Calculated properties

Compound  Symmetry  Case  Method  Remark  Result
Ti6SnSb2  -  (10-10) film, about 12 Å thick (on the ordered crystal's own axes), with Hf for the outermost Ti  r²SCAN  -  spin polarization around the Fermi energy -2.86 %; highest spin moment of any atom 0.996 μB
Al3NiTe4Br4  P1  -  PBEsol+DMFT  -  largest local d moment surviving at long times in the paramagnet 0.523 μB; largest instantaneous d-shell magnetic moment 1.031 μB; mass enhancement m*/m 2.234
Pt2Pd13  P-1  neutral vacancy on the palladium sublattice (site 6 of 7), 30-atom cell, Pd-rich  HSE  doubtful: it includes the strain energy of another functional's geometry  E_f 1.15 eV
Nb8Fe  Fmmm  -  MACE-MPA-0 (machine-learned potential)  without LO-TO splitting  highest phonon wavenumber at q = 0 (without LO–TO splitting) 207 1/cm
SnGe13  P1  neutral Ge interstitial, 28-atom cell  optB88-vdW  -  density of states within about 0.4 eV of the Fermi energy 0.162 states/eV per atom
ordered CsBaAs0.5Sb0.5  P4mm  -  GW (G0W0 from HSE06)  -  calculated E_gap 1.61 eV
TiAl3  I4/mmm  bismuth atom occupying a titanium lattice site (site 2 of 2), 25% Bi  HSE  -  density of states within about 0.4 eV of the Fermi energy 0.280 states/eV per atom
BeCd2O3  Cmc21  (110) surface, 10.0 Å film  HSE  -  surface energy 1.79 J/m2
ScPtSn  P-62m  -  TM  doubtful: it includes the strain energy of another functional's geometry  formation energy -1.04 eV/atom
Ir2Pd2Co3NiSi4  Fmm2  -  GGA-PBEsol  -  density of states within about 0.4 eV of the Fermi energy 0.934 states/eV per atom; VRH shear modulus G 77.90 GPa; modulus of elasticity (Hill average) 211.0 GPa; maximum zone-centre phonon frequency ω_max of the modelled cell 444.9 1/cm; excess enthalpy over a mechanical mixture of P4mm IrPdNi2Si2 and P4mm IrPdCo2Si2 2.705 meV/atom; Voigt-Reuss-Hill Poisson ratio ν_VRH 0.354
(0 1 0)-oriented NbW4Mo surface  Amm2  7.9 Å film  GGA-PBEsol  -  density of states within about 0.2 eV of the Fermi energy 0.816 states/eV per atom
Mn2Fe4PdNi5  P2/m  neutral vacancy on the iron sublattice (next to 2 Fe, 2 Mn and 8 Ni), 24-atom cell  optPBE-vdW  -  density of states within about 0.4 eV of the Fermi energy 1.142 states/eV per atom; spin polarization around the Fermi energy -3.52 %; net spin magnetisation per cell 35.16 μB; highest spin moment of any atom 3.238 μB
PrNi2  Fd-3m  -  GGA-PBEsol  -  highest spin moment of any atom 1.844 μB
(11-20)-oriented MgAgCl3 surface  R-3  13.0 Å film  r2SCAN+D3(BJ)  -  E_vac − E_VBM 7.24 eV
LiSc2RuO6  P21/c  neutral Ru vacancy, 40-atom cell  HSE  not the ground state  calculated largest energy gap near the Fermi level 0.381 eV; calculated energy gap between occupied and unoccupied states 0.381 eV; net spin magnetisation per cell 4 μB; highest spin moment of any atom 1.253 μB
TaSeS  Cm  -  rVV10  -  density of states within about 0.4 eV of the Fermi energy 0.496 states/eV per atom; excess enthalpy over a mechanical mixture of R-3m TaS2 and R-3m TaSe2 -0.735 meV/atom
EuBi2O4Cl  P4/mmm  neutral Bi-on-Eu antisite, 32-atom cell  HSE12s  -  net spin magnetisation per cell 18 μB; highest spin moment of any atom 5.984 μB
Cs2YbBrCl3  Immm  -  HSE  4f levels left out  calculated E_gap 6.05 eV
Ru4FeGa5  P4/mmm  (110) surface, 8.4 Å film  HSEsol  doubtful: it includes the strain energy of another functional's geometry  surface energy 1.88 J/m2
KCrO2  P63/mmc  -  TM  not the ground state  highest spin moment of any atom 2.829 μB
(1 0 0)-oriented Ca2MoO5 surface  C2  4.3 Å film  r²SCAN  -  surface energy 1.40 J/m2
SrTiSi2O7  Cmcm  antimony atom occupying a silicon lattice site, 1 in 8  GGA-PBEsol  -  net spin magnetisation per cell 1 μB; highest spin moment of any atom 0.168 μB
Ca2Zn2As3  P-1  neutral arsenic-on-calcium antisite defect (10-fold site), 28-atom cell, from the pure elements  r2SCAN+D3(BJ)-ATM  -  E_f 4.54 eV
(11-20)-oriented Ti4C2SbP surface  P-6m2  4.8 Å film  r²SCAN  -  mean nearest-neighbour distance 2.187 Å; film thickness t from the outermost nuclear positions 4.082 Å; smallest interatomic separation 1.993 Å